hybrid DFT (HSE06) run on O on As's site with added H near the interface of Al2O3 on As-terminated In0.5Ga0.5As(001), interface 1 (Al2O3 on the upper As-terminated In0.5Ga0.5As(001) face), 4.4 Å into the In0.5Ga0.5As (remark: one site in one model; its depth differs with its charge; not checked against measurements) finished: binding energy (positive if bound) relative to interstitial H 9.1 Å into the In0.5Ga0.5As (Fermi level at the VBM of In0.5Ga0.5As) = 1.08 eV, binding energy (positive if bound) relative to interstitial H 9.1 Å into the In0.5Ga0.5As (Fermi level at mid-gap of In0.5Ga0.5As) = 1.08 eV